Calculated properties

| Crystal | Case | Method | Remark | Thermodynamic threshold energy at 0 K [eV] |
|---|---|---|---|---|
| dissociative electron attachment to gas-phase InF3(CO) yielding F⁻ and InF2(CO) | - | ωB97M-V//ωB97X-D3(BJ) | not checked against measurements | 1.26 |
| gas-phase ion-pair formation e⁻ + AlH(SMe) → Al(SMe)⁺ + H⁻ + e⁻ | - | ωB97M-V//ωB97X-D3(BJ) | not checked against measurements | 9.13 |
| dissociative electron attachment to gas-phase CHCl yielding Cl⁻ and CH | - | CCSD(T)//ωB97X-D3(BJ) | not checked against measurements; a ground state's spin is unsure; spin-contaminated | 0.42 |
| H⁻ + S(O)H⁺ ion-pair channel of gas-phase S(O)H2 under electron impact | - | ωB97M-V//ωB97X-D3(BJ) | not checked against measurements | 11.58 |
| gas-phase dissociative electron attachment e⁻ + BMe2(AsH3) → BMe(AsH3) + CH3⁻ | - | CCSD(T)//ωB97X-D3(BJ) | not checked against measurements; a ground state's spin is unsure; the neutral has a lower form | 3.44 |
| the gas-phase dissociative ionization e⁻ + NiCl(OH) → Ni(OH) + Cl⁺ + 2 e⁻ | - | PBE0-D3(BJ)//ωB97X-D3(BJ) | not checked against measurements | 17.23 |
| reaction SiCl2(C2H4)(g) + e⁻ → SiCl2(g) + C2H4⁺(g) + 2e⁻ | - | CCSD(T)//ωB97X-D3(BJ) | not checked against measurements | 11.39 |
| gas-phase dissociative electron attachment e⁻ + W(NtBu)2(NMe2) → W(NtBu)(NMe2) + NtBu⁻ | - | r2SCAN-D4//ωB97X-D3(BJ) | not checked against measurements; a ground state's spin is unsure | 5.44 |
| gas-phase dissociative electron attachment e⁻ + VCl3(NHMe) → VCl2(NHMe)⁻ + Cl | - | ωB97M-V//ωB97X-D3(BJ) | not checked against measurements | 1.25 |
| Br-loss channel forming PtBr(CO)2⁻ in DEA to gaseous PtBr2(CO)2 | - | ωB97M-V//ωB97X-D3(BJ) | not checked against measurements | -0.32 |
| the gas-phase dissociative electron attachment e⁻ + As(O)H → AsH + O⁻ | - | ωB97M-V//ωB97X-D3(BJ) | not checked against measurements | 3.09 |
| gas-phase dissociative electron attachment e⁻ + Si(iBu)Cl3 → SiCl3 + iBu⁻ | - | PBE0-D3(BJ)//ωB97X-D3(BJ) | not checked against measurements | 3.80 |
| the gas-phase dissociative ionization e⁻ + MoCl5(NHtBu) → MoCl4(NHtBu) + Cl⁺ + 2 e⁻ | - | PBE0-D3(BJ)//ωB97X-D3(BJ) | not checked against measurements; the neutral has a lower form | 14.18 |
| dissociative electron attachment to gas-phase MoOClI yielding Cl⁻ and MoOI | - | r2SCAN-D4//ωB97X-D3(BJ) | not checked against measurements | 0.92 |
| gas-phase DI channel e⁻ + C2Cl4 → 2e⁻ + CCl2CCl⁺ + Cl | parent molecule: tetrachloroethylene | CCSD(T)//ωB97X-D3(BJ) | - | 12.62 |
| O-loss channel forming SeOF2⁻ in DEA to gaseous SeO2F2 | - | r2SCAN-D4//ωB97X-D3(BJ) | not checked against measurements | 0.22 |
| the gas-phase ion-pair formation e⁻ + PtO(OH)2 → PtO(OH)⁺ + OH⁻ + e⁻ | - | r2SCAN-D4//ωB97X-D3(BJ) | not checked against measurements | 10.43 |
| dissociative electron ionisation of an isolated YH2(OH) molecule giving neutral YH(OH), H⁺ and 2 outgoing electrons | - | r2SCAN-D4//ωB97X-D3(BJ) | not checked against measurements | 16.49 |
| the gas-phase dissociative electron attachment e⁻ + GeOF2 → GeOF + F⁻ | - | ωB97M-V//ωB97X-D3(BJ) | not checked against measurements | 1.09 |
| the gas-phase dissociative electron attachment e⁻ + SeO(OH)2 → Se(OH)2⁻ + O | - | ωB97M-V//ωB97X-D3(BJ) | not checked against measurements | 3.39 |
| reaction Rh(CO)(NO)(g) + e⁻ → Rh(NO)(g) + CO⁺(g) + 2e⁻ | - | ωB97M-V//ωB97X-D3(BJ) | not checked against measurements | 15.87 |
| electron-impact ion-pair formation from gas-phase Mo(CO)5(N2) producing Mo(CO)5⁻ and N2⁺ | - | ωB97M-V//ωB97X-D3(BJ) | not checked against measurements; far from the other functionals | 14.95 |
| gas-phase DI channel e⁻ + CH2FCF3 → 2e⁻ + CF3CHF⁺ + H | parent molecule: 1,1,1,2-tetrafluoroethane | B2GP-PLYP-D3(BJ)//ωB97X-D3(BJ) | this method's mean absolute error is over its lab check's limit | 13.89 |
| gas-phase dissociative ionization e⁻ + Ru(EtCp)(dmpd) → Ru(dmpd)⁺ + EtCp + 2 e⁻ | dmpd: 2,4-dimethylpentadienyl | B2GP-PLYP-D3(BJ)//ωB97X-D3(BJ) | not checked against measurements | 11.25 |